Calculated properties

Compound	Symmetry	Functional	E_f [eV atom⁻¹]
Ti₂W₄CdBi₂	I4/mmm	r2SCAN meta-GGA	-0.01
Li₂MnTiO₄	P4₁22	r²SCANh	-2.64
RhSn12Ge3O31F	Fmm2	HSE06 hybrid DFT	-1.63
SnGeClF3	P213	r²SCAN+rVV10	-2.03
Mg₂₁V₂O₂₄	P2/m	r²SCAN+U	-2.97
K₈Mg₈RhBi₇	P4mm	r²SCAN+rVV10	-0.51
Li5Zn2N3	R-3m	r²SCANh	-0.43
Ba₄Pt₂HfTiO₁₂	R3m	r²SCAN+rVV10	-2.72
La₂CuNiO₆	C2/m	r2SCAN meta-GGA	-2.38
BST50	R3m	r2SCAN meta-GGA	-3.43
Ac3Cu4Si4	Immm	r2SCAN meta-GGA	-0.53
NaNb₉C₆S₆	P31m	r2SCAN meta-GGA	-0.94